{"compound": "H-covered Si(110) surface, apart from the reacting sites", "system": "reaction AsH3(g) → AsH2* + H* (dissociative adsorption) at two bonded surface atoms (bare Si and bare Si), 1.25 nm² surface cell", "method": "transition-state theory on r2SCAN+rVV10", "remark": "this method missed its lab check on barriers", "log rate (base 10, s⁻¹ per free site) with the gas at 1 Torr as the initial state, at 600 °C": 4.4, "log rate (base 10, s⁻¹ per free site) with the gas at 1 Torr as the initial state, at 800 °C": 4.1, "log rate (base 10, s⁻¹ per free site) with the gas at 1 Torr as the initial state, at 1000 °C": 4.0, "log10[k(400 °C)/s⁻¹], starting from the adsorbed state": 10.0, "log10[k(600 °C)/s⁻¹], starting from the adsorbed state": 10.7, "log10[k(800 °C)/s⁻¹], starting from the adsorbed state": 11.2}